DFT results

1. Mg4Au2Ge in R-3m, rhombohedral: r²SCAN reflectance trough wavelength 670 nm, reflectance at the dip 66 %
2. Nb3SBr4Cl3 in P3m1, trigonal: r2SCAN+rVV10 shifted to the HSE06 gap calculated absorption onset relative to the band gap 0.00 eV, threshold energy for direct absorption of 10 per micrometer 1.88 eV, direct contribution to the absorption coefficient at 589 nm 7.6 per μm, ideal PCE at 0.5 μm absorber thickness (direct transitions only) 27.5 %